Calculated properties

Q: What does PBEsol on HSE06 bands with spin–orbit coupling give for tetragonal ordered AlP0.5As0.5 [P-4m2] ((001) in-plane biaxial strain of +4.5%)?
A: The directionally averaged hole mobility at 300 K is 417.4 cm² V⁻¹ s⁻¹, the mean mobility of holes parallel to the strained plane at 300 K is 307.7 cm² V⁻¹ s⁻¹ and the hole mobility μ_⊥ at 300 K (perpendicular to the strain plane) is 636.8 cm² V⁻¹ s⁻¹.

Task: estimate the r2SCAN result for 2H-Si0.5Ge0.5.
Answer: m_e* 0.28 m_0

Q: What does r2SCAN give for trigonal MoNbN [P3m1]?
A: The elastic stiffness coefficient c13 is 243.2 GPa, the elastic stiffness coefficient c33 is 405.3 GPa, the elastic stiffness coefficient c44 is 73.19 GPa, the intraband plasma frequency ω_p (isotropic average) is 6.740 eV, the free-carrier plasma energy in the ab plane is 6.440 eV and the intraband plasma frequency ω_p (E ∥ c) is 7.304 eV.

When In (body-centered tetragonal, I4/mmm) at ambient pressure is measured, the resistivity is 8 μΩ cm (273 K).
Task: estimate the PBEsol result for In [I4/mmm] (at 0.5 GPa).
Answer: room-temperature resistivity 7 μΩ·cm

Task: estimate the RPBE result for tetragonal IrCu [P4/mmm].
Answer: near-Fermi-level density of states (DOS, window half-width ≈ 0.4 eV) 1.350 states/eV per atom

Task: estimate the r2SCAN result for Re3Os [Pm-3n].
Answer: formation enthalpy 0.2 eV atom⁻¹

Task: estimate the PET-OMAD-S (machine-learned potential) result for trigonal GaBP2 [P3m1].
Answer: formation enthalpy -0.2 eV atom⁻¹

Q: What does PBE give for NaCl-type LaTe?
A: The near-Fermi-level density of states (DOS, window half-width ≈ 0.2 eV) is 0.607 states/eV per atom and the average Fermi velocity is 7.885 10⁵ m/s.

Q: What does PBEsol give for tetragonal InKTe2 [I4/mcm]?
A: The m_e* is 0.26 m_0.

Q: What does PET-OMAD-S (machine-learned potential) give for 2H-InAgO2 [P63/mmc]?
A: The G_Hill is 30.21 GPa, the isotropic Young's modulus in the Voigt–Reuss–Hill (VRH) scheme is 83.64 GPa, the elastic stiffness coefficient c11 is 167.8 GPa, the elastic stiffness coefficient c12 is 71.51 GPa, the elastic stiffness coefficient c13 is 86.68 GPa and the elastic stiffness coefficient c33 is 305.2 GPa.

Q: What does PET-MAD-S 1.6 (machine-learned potential) give for BeZnSeTe [P3m1] (-0.75% biaxial strain in the (0001) plane)?
A: The strain energy E_s is 1.039 meV atom⁻¹ and the half-trace of the in-plane stress tensor (compression negative) is -1.003 GPa.

Task: estimate the PET-OMAD-S (machine-learned potential) result for Al6P5N [P31m].
Answer: formation enthalpy -0.6 eV atom⁻¹